First-principles data

Q: What does an independent-particle absorption spectrum with spin-orbit coupling (PBE, with HSE06's shift) give for stannous chlorofluoride (SnClF) (space group No. 62) (gap: HSE06, wavelength: 532, thickness: 500)?
A: The computed height of the onset of absorption above the band gap with spin-orbit coupling is 0.31 eV, the spread of the onset of absorption between polarisations with spin-orbit coupling is 0.02 eV, the absorption coefficient at 532 nm with spin-orbit coupling is 0.00 per μm, the limiting solar efficiency of a film 500 nm thick with spin-orbit coupling is 0.0 %, the refractive index at 532 nm with spin-orbit coupling is 2.13 and the birefringence at 532 nm with spin-orbit coupling is 0.121.

Task: estimate the an independent-particle absorption spectrum with spin-orbit coupling (r2SCAN, with HSE06's shift) result for NaSbSe2 (space group C2/c) (gap: HSE06, wavelength: 589, thickness: 500).
Answer: computed height of the onset of absorption above the band gap with spin-orbit coupling 0.30 eV, refractive index at 589 nm with spin-orbit coupling 3.71 and birefringence at 589 nm with spin-orbit coupling 0.806

Task: estimate the an independent-particle absorption spectrum with spin-orbit coupling (r2SCAN, with HSE06's shift) result for caesium dibromochloride (CsBr<sub>2</sub>Cl) (space group No. 26) (gap: HSE06, wavelength: 589, thickness: 500).
Answer: computed height of the onset of absorption above the band gap with spin-orbit coupling 0.04 eV, refractive index at 589 nm with spin-orbit coupling 2.21 and birefringence at 589 nm with spin-orbit coupling 0.946

Q: What does an independent-particle absorption spectrum with spin-orbit coupling (PBE, with HSE06's shift) give for PMN (Pb<sub>3</sub>MgNb<sub>2</sub>O<sub>9</sub>) (space group No. 164) (gap: HSE06, wavelength: 589, thickness: 500)?
A: The computed height of the onset of absorption above the band gap with spin-orbit coupling is 0.01 eV, the spread of the onset of absorption between polarisations with spin-orbit coupling is 0.00 eV, the absorption coefficient at 589 nm with spin-orbit coupling is 0.00 per μm, the limiting solar efficiency of a film 500 nm thick with spin-orbit coupling is 2.0 %, the refractive index at 589 nm with spin-orbit coupling is 2.72 and the birefringence at 589 nm with spin-orbit coupling is 0.067.

Q: What does an independent-particle absorption spectrum with spin-orbit coupling (r2SCAN, with HSE06's shift) give for AgAu3Se2 (space group R-3m) (gap: HSE06, wavelength: 589, thickness: 500)?
A: The computed height of the onset of absorption above the band gap with spin-orbit coupling is 0.41 eV, the refractive index at 589 nm with spin-orbit coupling is 4.19 and the birefringence at 589 nm with spin-orbit coupling is 0.902.

Q: What does an independent-particle absorption spectrum with spin-orbit coupling (r2SCAN, with HSE06's shift) give for SeBr2Cl2 (space group I-42m) (gap: HSE06, wavelength: 589, thickness: 500)?
A: The computed height of the onset of absorption above the band gap with spin-orbit coupling is 0.11 eV, the refractive index at 589 nm with spin-orbit coupling is 2.50 and the birefringence at 589 nm with spin-orbit coupling is 0.212.